Calculations on SrPS4 (space group P-1) with r2SCAN+rVV10 yield a d_NN(P–S) of 2.00 Å, a S–S nearest-neighbor distance of 2.11 Å and a d_NN(Sr–S) of 3.04 Å. With r2SCAN+rVV10, we obtain for C6H5BF2O2 (space group P2_1/c, #14) a 2p-projected electron count per O site in the occupied bands of 4.9, an occupied O 2p band centre relative to the VBM of -4.43 eV, a 2p-projected electron count per F site in the occupied bands of 5.3 and an occupied F 2p band centre relative to the VBM of -5.64 eV. With r2SCAN meta-GGA, we obtain for Y2IrPt3Ga4 (space group P-4m2) a d_NN(Pt–Ga) of 2.44 Å, a d_NN(Ir–Ga) of 2.49 Å and a d_NN(Y–Ga) of 3.17 Å. Calculations on Sr4Pt3Ge (space group Pmm2, #25) with r2SCAN meta-GGA yield a lightness (L*) of 71, an a* value of -4, a CIELAB b* (+ yellow, − blue) of 1 and a chroma in the CIE L*a*b* colour space of 4. Calculations on K3Bi2InS6 (space group C2/m, #12) with r2SCAN+rVV10 yield an electron effective mass along a of 0.24 m₀, a b-axis electron effective mass of 0.24 m₀ and an out-of-plane (⊥ ab) electron effective mass m* of 9.5 m₀. Calculations on BaPtSeO6 (space group P312, #149) with r2SCAN meta-GGA yield a mean atomic volume of 14.5 Å3/atom. Calculations on AgPt(SO4)2 (space group C2/m, #12) with r2SCAN meta-GGA yield a 4d-projected electron count per Ag site in the occupied bands of 9.9, an occupied Ag 4d band centre relative to the VBM of -1.09 eV, a 5d-projected electron count per Pt site in the occupied bands of 8.0, an occupied Pt 5d band centre relative to the VBM of -2.91 eV, a 3p-projected electron count per S site in the occupied bands of 1.3 and an occupied S 3p band centre relative to the VBM of -7.46 eV. Calculations on KMn5Cl12 (space group P21/m) with r2SCAN+U+rVV10 yield a 3p-projected electron count per K site in the occupied bands of 6.0, a centre of gravity of the occupied K 3p states with respect to the Fermi energy of -11.94 eV, a 3d-projected electron count per Mn site in the occupied bands of 5.2, a centre of gravity of the occupied Mn 3d states with respect to the Fermi energy of -3.37 eV, a 3p-projected electron count per Cl site in the occupied bands of 5.6 and a centre of gravity of the occupied Cl 3p states with respect to the Fermi energy of -2.73 eV. With r2SCAN meta-GGA, we obtain for TiNbNi2Si4 (space group P4mm, #99) an interband part of Im ε(ω) at a photon energy of 0.5 eV of 62, an interband part of Im ε(ω) at a photon energy of 0.75 eV of 45, an interband part of Im ε(ω) at a photon energy of 1 eV of 30, an interband part of Im ε(ω) at a photon energy of 1.25 eV of 22, an interband part of Im ε(ω) at a photon energy of 1.5 eV of 19 and an interband part of Im ε(ω) at a photon energy of 2 eV of 20. With r2SCAN meta-GGA, we obtain for SrScPd2 (space group P4/mmm, #123) a principal component of the electric field gradient at the strontium site of -6.58 ×10²¹ V/m², a η of the EFG at Sr of 0.00, a Sr quadrupolar coupling magnitude of 48.5 MHz, a highest-frequency Sr NQR line of 8.09 MHz, a principal component of the electric field gradient at the scandium site of 1.92 ×10²¹ V/m² and a η of the EFG at Sc of 0.00. Calculations on Cr5Rh6Zn (space group Immm, #71) with r2SCAN meta-GGA yield a 3d-projected local density of states at the Fermi level per eV per chromium atom of 0.92, a 4d-projected local density of states at the Fermi level per eV per rhodium atom of 0.70 and a 3d-projected local density of states at the Fermi level per eV per zinc atom of 0.025. Calculations on NiSbSe4 (space group P2/m, #10) with r2SCAN+rVV10 yield a rigidity modulus of 21.6 GPa, a Young's modulus E of 54.9 GPa, a Poisson ratio of 0.27, a mass density of 6.01 g/cc, a bulk modulus B of 32.7 GPa and an A^U of 2.9. With r2SCAN meta-GGA, we obtain for ScTi2ZnC (space group P4/mmm) an interband part of Im ε(ω) at a photon energy of 0.5 eV of 3.4, an interband part of Im ε(ω) at a photon energy of 0.75 eV of 15, an interband part of Im ε(ω) at a photon energy of 1 eV of 20, an interband part of Im ε(ω) at a photon energy of 1.25 eV of 21, an interband part of Im ε(ω) at a photon energy of 1.5 eV of 26 and an interband part of Im ε(ω) at a photon energy of 2 eV of 17. Calculations on LiMnPaO5 (space group C2/c) with r2SCAN+U yield a 2p-projected electron count per O site in the occupied bands of 4.8 and an occupied O 2p band centre relative to the VBM of -2.53 eV. Calculations on Pt5Cu2In (space group Pbam, #55) with r2SCAN meta-GGA yield a lightness (L*) of 85, an a* value of 0.00, a CIELAB b* (+ yellow, − blue) of 5 and a chroma in the CIE L*a*b* colour space of 5. With r2SCAN meta-GGA, we obtain for GaAl2CrS6 (space group C2/c, #15) a K_0 of 84 GPa.